Crystal	Symmetry	Theory	Result	observed
Ba₂LaVO₆	Cmc2₁	r2SCAN, of the electrons alone, at long wavelengths	refractive index 1.878; birefringence 0.087	-
delafossite LuAgO₂	-	r2SCAN+rVV10	volume 15 Å³ per atom	-
rutile NiF2	P42/mnm	r2SCAN+U, Reuss's bound at 300 K	Reuss bulk modulus at 300 K by r2SCAN+U 118.8 GPa	bulk modulus = 120.7 GPa (adiabatic)
Ni₂MnO₄	Cmmm	PET-OMat, quasi-harmonic to first order, on a structure that the potential relaxed and DFT didn't	thermal expansion along c at 300 K by a learned potential 8.9 10⁻⁶/K	-
LiAsO₃	R3c	HSE	formation energy -1.5 eV per atom	-
TiTaH4	Pmmn	r²SCAN	density 8.72 g/cm³; energy above competing phases 5 meV/atom; cohesive energy 4.01 eV/atom; states at Fermi level 0.32 per eV per atom	-
Y3Ag4Si4	Immm	r²SCAN	share of sunlight that a flat surface absorbs 51 %; plasmonic quality −ε1/ε2 at 300 nm 0.17; reflectance at 300 nm 47 %; transmittance of daylight through a film 10 nm thick 24 %; contrast of the reflectance between polarisations at 300 nm 3 points	-
NaPdIn4	Pmma	a learned potential, Reuss's bound at 300 K, on a structure that the potential relaxed and DFT didn't	Reuss bulk modulus at 300 K by a learned potential 46.7 GPa	-